formula  space group  case  theory  result
WCo  Pmma  +1.5% biaxial strain in the (001) plane, other dimensions held  r2SCAN  minimum optical phonon frequency ω_min at the Γ point (imaginary modes negative) 60.57 cm^-1
Sr2Ag2AsPO8  Amm2, No. 38  -  PBEsol  minimum optical phonon frequency ω_min at the Γ point (imaginary modes negative) 35.94 cm^-1; mean electronic dielectric constant ε_∞ 3.671; long-wavelength index of refraction (isotropic average) 1.916
KNaYScS4  P2/m, No. 10  -  r2SCAN  minimum optical phonon frequency ω_min at the Γ point (imaginary modes negative) 91.20 cm^-1; mean electronic dielectric constant ε_∞ 4.900; long-wavelength index of refraction (isotropic average) 2.214
La3Y3Li3Mg2Al  Imm2, No. 44  on the lattice of La3Y3Zn3Mg2Al  MACE-MPA-0 (machine-learned potential)  minimum optical phonon frequency ω_min at the Γ point (imaginary modes negative) 51.89 cm^-1
ReNiB2  Amm2, No. 38  -  HSEsol  minimum optical phonon frequency ω_min at the Γ point (imaginary modes negative) 129.4 cm^-1
HfSiO4  P-421m  -  r2SCAN  minimum optical phonon frequency ω_min at the Γ point (imaginary modes negative) 88.15 cm^-1
wurtzite-stannite Cu2CdSiSe4  -  -1% uniaxial strain along [100]  r2SCAN  minimum optical phonon frequency ω_min at the Γ point (imaginary modes negative) 40.98 cm^-1
TaTi3C4  Cmmm  -  PBEsol  minimum optical phonon frequency ω_min at the Γ point (imaginary modes negative) 187.8 cm^-1; EPC constant λ 0.374; average distance an electron travels between collisions at room temperature 9.477 nm
Na6S2Se  I4/mmm  -  PBEsol+U  minimum optical phonon frequency ω_min at the Γ point (imaginary modes negative) 79.93 cm^-1; mean electronic dielectric constant ε_∞ 3.694; long-wavelength index of refraction (isotropic average) 1.922; birefringence n_∥ − n_⊥ relative to the optic axis 0.000
nickel(III) fluoride  Pm-3m, No. 221  -  SevenNet-l3i5 (machine-learned potential)  minimum optical phonon frequency ω_min at the Γ point (imaginary modes negative) 148.6 cm^-1
Mg2STe  P3m1  +2.25% biaxial strain in the (0001) plane  HSE06  minimum optical phonon frequency ω_min at the Γ point (imaginary modes negative) 69.25 cm^-1
ottemannite (ditin trisulfide)  -  +1.5% uniaxial strain along [010], other dimensions held  r2SCAN  minimum optical phonon frequency ω_min at the Γ point (imaginary modes negative) 26.09 cm^-1